{"formula": "EuNiGe", "sg": "P21/c, no. 14", "xc": "r²SCAN", "bulk modulus [GPa]": 62}